Computed values

## Al₂NP in R3m, (112̄0) facet, 6.9 Å slab
hybrid DFT (HSE06) results
theoretical band gap: 2.24 eV

## YRhPdZn in F4̄3m, (110) facet, 4.5 Å slab
DFT (r2SCAN) results
work function: 3.35 eV

## Y₂Ni₄GeAs₃ in P4̄m2, neutral Ni-site vacancy (V_Ni) (site 1 of 3), 30-atom supercell
DFT (r2SCAN) results
mean outward shift of the defect site's first shell of neighbours: -0.021 Å
largest shift of a host atom: 0.059 Å

## MgRh2Si in Cmcm, (001) surface, 10.5 Å film
r2SCAN+rVV10 results
density of states within about 0.2 eV of the Fermi level: 0.415 states/eV per atom

## Ni3Sn-type La3Al in P63/mmc
r2SCAN+SOC results
volume: 31.0 Å³ per atom

## NaPoSe₂ in I4₁/amd, (101) facet, 16.0 Å slab
DFT (LDA) results
work function: 4.14 eV

## InAl₂Sb₃ in Cc, (010) facet, 6.7 Å slab
HISS+SOC results
theoretical smallest direct gap: 0.957 eV

## AgIn₅ in Cmmm, (010) facet, 19.6 Å slab
hybrid DFT (HSE06) results
theoretical band gap: 0.00 eV

## TaWReS₆ in Cm, sheet, 1L
SevenNet-0+D3(BJ) (machine-learned potential) results
cleavage energy: 0.58 J/m²

## Ga3AlN2P2 in R3m, (11-20) surface, 8.8 Å film
DFT (PBEsol) results
ionization potential: 5.09 eV

## V2Se3 in P-1, (001) surface, 7.8 Å film
PBEsol+DMFT results
remark: not the ground state
largest lasting moment of a d shell in the paramagnet: 2.327 μB
largest instantaneous moment of a d shell: 2.672 μB

## Ba₂SiS₄ in Ama2, Ge-for-Si substitution (Ge_Si), 1-in-4 replacement
HSE12 results
theoretical widest gap near the Fermi level: 4.292 eV
theoretical gap between filled and empty levels: 4.292 eV